Simulation summary

## C8H12N2O3 (P-1)
r2SCAN+rVV10 results
second-order elastic constant C$_{44}$: 10.2 GPa
second-order elastic constant C$_{55}$: 5.9 GPa
second-order elastic constant C$_{66}$: 3.4 GPa
second-order elastic constant C$_{14}$: 0.3 GPa
second-order elastic constant C$_{15}$: 2.0 GPa
second-order elastic constant C$_{16}$: 0.3 GPa